Calculated properties

r²SCAN+rVV10 on rescaled rev-vdW-DF2 geometries gives Ni/Si-terminated NiSi(010) with one Si atom in the outermost plane replaced by Ge (axis convention b < a < c) (remark: the same calculation in rev-vdW-DF2 missed its lab check on pure metals) a formation energy of substitutional Ge on the Si site (referenced to the elemental solids) of -0.09 eV and a ΔE_seg (this site minus the equivalent site at 5.0 Å depth) of -0.58 eV.
LC-ωPBE-D3(BJ)/SMD//B3LYP-D4 gives the aqueous cleavage of the Ga-O bond of Ga(OH)2(H2O)-OSn(OH)3 (a cluster model of an oxide of In, Ga, Zn or Sn, such as IGZO or ITO) by oxalic acid (3 extra explicit H2O, [etchant] = 1 M, incoming ligand coordinates to the metal first) (remark: this method missed its lab check; includes the metal's uptake of water; the metal may hold too few waters; forms with a further bridge, which can be much lower, were left out) a ΔG of the product complex vs. separated reactants (25 °C) of -91.5 kJ/mol.
HSE06 hybrid DFT gives a substitutional Cr impurity at the Al site in AlAs (aluminium arsenide) a r_min(Cr–As), charge state q = +1 of 2.46 Å, a displacement of Cr from the lattice site in charge state +1 of 0.08 Å, a r_min(Cr–As), charge state q = 0 of 2.47 Å, a displacement of Cr from the lattice site in charge state 0 of 0.07 Å, a r_min(Cr–As), charge state q = -1 of 2.48 Å and a displacement of Cr from the lattice site in charge state -1 of 0.01 Å.
HSE06 hybrid DFT gives interstitial O in a stack of monoclinic HfO2(001) between TaC(001) electrodes (3.9 Å inside the electrode from interface 2, 7.5×10¹³ per cm²) (remark: one site in one model) a qB(O), the net Bader charge of -1.34 e.